- Ge5SiSn2 in Cm, (001) biaxial strain, ε = +3%: GFN1-xTB (tight binding) (remark: without LO-TO splitting) top optical phonon 328 cm-1
- Rb2Cs2ThO4 in C2/m: r2SCAN static permittivity 11.3
- SZn in P3m1, (10-10) biaxial strain, ε = +2%: PET-MAD-S 1.6 (machine-learned potential) energy relative to the unstrained cell 6.642 meV/atom, mean in-plane stress, positive in tension 2.632 GPa
- MgCdS2 in R3m, +1.5% biaxial strain in the (0001) plane: mBEEF energy relative to the unstrained cell 3.127 meV/atom, mean in-plane stress, positive in tension 1.639 GPa
- CdMg2Se6Zn3 in P3m1: PBEsol (remark: without LO-TO splitting) top optical phonon 326 cm-1
- MgMnSi in P4/nmm: rVV10 (remark: not the ground state) density of states within about 0.2 eV of the Fermi level 0.554 states/eV per atom, spin polarisation near the Fermi level -7.65 %, shear modulus (Hill average) 53.42 GPa, Young's modulus (Hill average) 135.0 GPa, elastic constant C11 153.1 GPa, elastic constant C12 81.45 GPa
- Ba2GeO6Zr in P4/mmm: PBEsol elastic constant C33 312.1 GPa, elastic constant C44 106.2 GPa, Poisson's ratio (Hill average) 0.233, longitudinal speed of sound in a polycrystal 6.766 km/s, transverse speed of sound in a polycrystal 3.990 km/s, elastic Debye temperature 555.2 K
- AsIn6NP4 in R3, (0001) biaxial strain, ε = +1%: r2SCAN energy relative to the unstrained cell 2.283 meV/atom, mean in-plane stress, positive in tension 1.483 GPa
- GaLiSTe in Cc: PBEsol static permittivity 9.6
- Cd3HgS2Se2 in R3m, +3% (10-10) biaxial strain, out-of-plane dimension fixed: PBEsol energy relative to the unstrained cell 17.49 meV/atom, mean in-plane stress, positive in tension 3.299 GPa
- Ta2WTi3 in Amm2, on the lattice of Ta2WMo3: r2SCAN theoretical band gap 0.00 eV
- SSe7Sn4 in P3m1: SOGGA11 theoretical band gap 0.69 eV
- Pd3Sc2Sn2 in R3m: PBEsol phonon-limited resistivity at 300 K 64.1 μΩ cm
- SnGeSi in P3m1: PET-OMat-S (machine-learned potential) (remark: without LO-TO splitting) top optical phonon 390 cm-1
- Ag2AsCuTe4 in I-4: PBEsol+D3(BJ) density of states within about 0.2 eV of the Fermi level 0.308 states/eV per atom
- Be2CdTe6Zn3 in P3m1, shear strain of +1.5% between the [1-100] and [11-20] directions: PET-OMat-S (machine-learned potential) energy relative to the unstrained cell 0.430 meV/atom, shear stress 0.336 GPa